crystal, symmetry, functional, result
LiAlVF6, P-31c, r2SCAN+U, mn* parallel to the (001) plane 0.61 m_0; conduction-band effective mass along c 0.66 m_0
BaYAuSe3, Cmcm, r2SCAN+rVV10, electron effective mass along a 0.45 m_0; conduction-band effective mass along c 1.4 m_0; me* along b 1.9 m_0
Ba8Ga10O5(BO3)12, P-1, r2SCAN, effective mass of electrons (19° from the normal to the a–c plane) 0.52 m_0; effective mass mn* for electrons 21° away from [10−1] 0.55 m_0; effective mass mn* for electrons 9° away from [101] 0.56 m_0
Sr2BiNiO6, I4/m, r2SCAN+U, mn* parallel to the (001) plane 3.3 m_0; conduction-band effective mass along c 0.47 m_0
PdGeRuO6, P42nm, r2SCAN, mn* parallel to the (001) plane 2.5 m_0; conduction-band effective mass along c 5.0 m_0
NaHfO(AsO4), C2/c, r2SCAN, me* along b 0.44 m_0; effective mass mn* for electrons 13° away from [101] 0.49 m_0; effective mass mn* for electrons 8° away from [10−1] 0.65 m_0
Sr8Ge3N4, Cc, r2SCAN+rVV10, mn* at 2° to the bc-plane normal 0.15 m_0; me* along b 0.19 m_0; electron effective mass at 2° from the c axis 0.21 m_0
SbP5, Cm, r2SCAN+rVV10, electron effective mass at 3° from the c axis 0.18 m_0; me* along b 0.80 m_0; mn* at 3° to the bc-plane normal 1.2 m_0
Na3Cr3GeO8, R-3m, r2SCAN+U, mn* parallel to the (001) plane 1.2 m_0; conduction-band effective mass along c 4.0 m_0
K2Au2SnS4, P-1, r2SCAN+rVV10, effective mass mn* for electrons 7° away from [10−1] 0.40 m_0; effective mass of electrons (11° from the normal to the a–c plane) 0.53 m_0; effective mass mn* for electrons 12° away from [101] 0.70 m_0
K3Tb(PO4)2, P21/m, r2SCAN, me* along b 0.56 m_0; effective mass mn* for electrons 5° away from [101] 0.72 m_0; effective mass mn* for electrons 9° away from [10−1] 0.78 m_0
RbTlNpSe3, P21/m, r2SCAN+rVV10, me* along b 5.9 m_0
ErNiO3, P21/c, r2SCAN+U, me* along b 0.94 m_0; effective mass mn* for electrons 15° away from [10−1] 1.5 m_0; effective mass mn* for electrons 20° away from [101] 2.2 m_0
Ac2FeSnO6, P21/c, r2SCAN+U, me* along b 0.36 m_0; effective mass mn* for electrons 14° away from [10−1] 0.40 m_0; effective mass mn* for electrons 20° away from [101] 0.43 m_0
LiO2, Pbca, r2SCAN, electron effective mass along a 1.6 m_0; conduction-band effective mass along c 28 m_0; me* along b 36 m_0
Sr3Co2TaO9, C2, r2SCAN+U, effective mass mn* for electrons 2° away from [10−1] 0.43 m_0; me* along b 7.9 m_0; effective mass mn* for electrons 22° away from [101] 11 m_0